We ran RPBE//rev-vdW-DF2 on the reaction Ni(CH2CHCH2)(Cp)* → Ni(Cp)* + CH2CHCH2* on Al/Ni-terminated NiAl(110) precovered with 2.1 CH3CH(CH2)CH3 per nm² (0.94 nm² cell) (remark: the path may rise further; only an estimate, as no saddle converged; the reactant is unbound in this method, so this means little) and found that its E_a from the adsorbed reactant is 1.21 eV. When the reaction Rh(hfac)(CO)2* → Rh(CO)2* + hfac* on Rh(111) precovered with 5.7 NH per nm² (1.57 nm² cell, hfac: hexafluoroacetylacetonate) is calculated with RPBE//rev-vdW-DF2 (remark: the barrier may be too high, as the path starts above the reactants' lowest state), the E_a from the adsorbed reactant is 3.01 eV, the E_TS − E(gas-phase reactant) is 2.56 eV and the change in apparent activation energy relative to the clean surface, both measured from the gas phase is 2.08 eV. We ran RPBE//rev-vdW-DF2 on the reaction HF* → F* + H* on Al/Cu-terminated θ-CuAl2(101) and found that its E_a from the adsorbed reactant is 0.14 eV and its E_TS − E(gas-phase reactant) is 0.08 eV. When the reaction Zr(CH3O)(MeCp)2(CH3)* → Zr(CH3O)(MeCp)2(CH2)* + H* on Al-terminated D023-ZrAl3(110) is calculated with r2SCAN+rVV10//rev-vdW-DF2 (remark: the same calculation in rev-vdW-DF2 missed its lab check), the E_a from the adsorbed reactant is 0.71 eV and the E_TS − E(gas-phase reactant) is -0.71 eV. We ran r2SCAN+rVV10//rev-vdW-DF2 on H2O(ads) → OH(ads) + H(ads) on Mo(321) at a N(CH3)2 precoverage of 3.6 nm⁻² (1.11 nm² cell) (remark: the same calculation in rev-vdW-DF2 missed its lab check on clean surfaces' barriers) and found that its E_a from the adsorbed reactant is 0.32 eV, its reverse reaction barrier with respect to separately adsorbed products is 2.41 eV and its change in apparent activation energy relative to the clean surface, both measured from the gas phase is 0.28 eV. We ran RPBE//rev-vdW-DF2 on the decomposition of chemisorbed or physisorbed RuO3(OH) to surface-bound RuO4 and H on Al/Ru-terminated RuAl(110) and found that its E_a from the adsorbed reactant is 1.25 eV. We ran r2SCAN+rVV10//rev-vdW-DF2 on the reaction SiH3Cl* → SiH2Cl* + H* on Si-terminated tetragonal MoSi2(112) precovered with 9.7 CO per nm² (1.24 nm² cell) (remark: the same calculation in rev-vdW-DF2 missed its lab check on clean surfaces' barriers; the surface itself rearranges; the layer rearranges into a lower form than its reference; an adsorbed state may be short-lived; the layer has a lower arrangement that the search missed; counts from the reactant's rearranged layer; the top may be too high, as its layer is in a higher form than the reactant's; may include a further rebuilding of the surface; the top lies below the separated reactants or products) and found that its E_a from the adsorbed reactant is 1.19 eV. When the reaction Ru(cymene)(chd)* → Ru(cyclo[C(CH(CH2)(CH3))CHCHC(CH3)CHCH])(chd)* + H* on Ru(10-15) precovered with 5.9 O per nm² (1.69 nm² cell, chd: 1,3-cyclohexadiene, cymene: p-cymene) is calculated with optB88-vdW//rev-vdW-DF2 (remark: the same calculation in rev-vdW-DF2 missed its lab check on clean surfaces' barriers; the layer rearranges into a higher form than its reference, and a lower one may exist; an adsorbate's ring lies on the surface, and has nearly left its metal; an adsorbed state may be short-lived; it may split as it lands; the search may have missed a lower arrangement of the layer), the E_a from the adsorbed reactant is 0.66 eV.